DFT results

## FrCuPuS3 (Cmcm)
r²SCAN+rVV10 results
Cu 3d orbital occupancy per atom: 9.6
mean energy of the filled copper 3d states measured from the valence band edge: -2.16 eV
Pu 6d orbital occupancy per atom: 2.5
Pu 5f orbital occupancy per atom: 5.1
mean energy of the filled plutonium 5f states measured from the valence band edge: -1.42 eV
S 3p orbital occupancy per atom: 4.7

## tetragonal Al1 Ga2 Ge5 Ti4 (I-4m2, no. 119)
r2SCAN results
interband contribution to ε2 at 0.5 eV: 63
interband contribution to ε2 at 0.75 eV: 37
interband contribution to ε2 at 1 eV: 27
interband contribution to ε2 at 1.25 eV: 22
interband contribution to ε2 at 1.5 eV: 24
interband contribution to ε2 at 2 eV: 25

## monoclinic Bi2 La4 N1 (P21/m, no. 11)
r²SCAN+rVV10 results
net spin moment with SOC: 0.48 μB per formula unit

## hexagonal Cu3 Mg2 Y1 (P63/mmc, no. 194)
r2SCAN results
G-modulus: 34.3 GPa
Young's modulus (Y): 88.9 GPa
Poisson coefficient: 0.29
density: 5.17 g/cm3
bulk modulus (K): 72.3 GPa
A^U: 0.03

## HoCuPb (P63mc)
r2SCAN results
average volume per atom: 22.0 Å³/atom

## tetragonal Ca2 Co1 Ga4 Ge2 (I4/mmm, no. 139)
r2SCAN results
elastic constant C11: 129 GPa
elastic constant C12: 48.0 GPa
elastic constant C13: 42.4 GPa
elastic constant C33: 113 GPa
elastic constant C44: 36.5 GPa
elastic constant C66: 53.0 GPa

## tetragonal Ir3 Zn5 (I4/mmm, no. 139), Mössbauer signal from 193Ir nuclei
r2SCAN results
average isomer shift relative to Ir metal: -1.02 mm/s

## monoclinic Br8 Ga2 Ge1 (C2/m, no. 12)
r²SCAN+SOC results
valence-band spin-splitting energy: 0.00 meV
coefficient α of the SOC-induced valence-band spin splitting: 0.00 eV Å
conduction-band spin splitting: 0.00 meV
CB spin-splitting coefficient α: 0.00 eV Å

## orthorhombic F8 Ni2 Sr1 Zn1 (Cmmm, no. 65)
r²SCAN+U results
spacing between the uppermost valence band and the next one of like spin: 0.00 eV

## CaNi2Sn2 (I4/mmm)
r2SCAN results
N_3d(EF) of Ca in states/(eV·Ca atom): 0.38
N_3d(EF) of Ni in states/(eV·Ni atom): 0.70
N_5s(EF) of Sn in states/(eV·Sn atom): 0.050
N_5p(EF) of Sn in states/(eV·Sn atom): 0.44

## triclinic C14H22I2N2O4PtS2 (P-1, no. 2)
r²SCAN+rVV10 results
energy above hull (E_hull): 223 meV per atom
cohesive energy: 4.41 eV per atom
density: 2.50 g/cm3
heat of formation with spin-orbit effects included: -0.244 eV per atom

## triclinic O14 P5 Y1 (P1, no. 1)
r²SCAN shifted to the HSE06 gap results
threshold energy for direct absorption of 1 per micrometer: 8.07 eV
calculated absorption onset relative to the band gap: 0.62 eV
threshold energy for direct absorption of 10 per micrometer: 8.69 eV
optical absorption coefficient for vertical transitions at a wavelength of 589 nm: 0.00 per μm
ideal solar cell efficiency for a 0.5 μm thick absorber with direct absorption only: 0.0 %